We ran r2SCAN ΔSCF on a Ga atom (neighbours O at 1.85, 1.85 and 1.87 Å; H at 1.59 Å; nearest metal Ga at 3.03 Å; 1.59 Å from the defect) at an O vacancy holding two H (charge 0; as two H on metals; the missing O was bonded to 1 In and 2 Ga; nearest metals Ga at 2.0 Å, Ga at 2.0 Å, In at 2.4 Å, Zn at 2.9 Å and Zn at 3.0 Å) in amorphous InGaZnO4 (remark: not checked against measurements; a learned potential made the glass) and found that its core-level Ga 2p binding-energy shift (relative to its element's mean in the defect-free film) is 0.15 eV.